First-principles data

crystal  system  functional  remark  result
Si-substituted Hf0.5Zr0.5O2 (monoclinic, P21/c) with a Si cation fraction of 6.25%  in-plane lattice fixed to the polar phase's (001) plane at -1% biaxial strain, most stable orientation of this phase, one Hf15Zr15Si2O64 special quasirandom structure  r2SCAN+rVV10  the monoclinic phase is strongly distorted  effective CN of Si 4.4; mean bond length of silicon atoms 1.716 angstrom; effective CN of Hf 6.5; mean bond length of hafnium atoms 2.115 angstrom; effective CN of Zr 6.4; mean bond length of zirconium atoms 2.128 angstrom
gas-phase dissociation RuCp(CO)2 → Ru(CO)2 + Cp  -  B2GP-PLYP-D3(BJ)//ωB97X-D3(BJ)  not checked against measurements  energy required to break the bond at T = 0 K 4.16 eV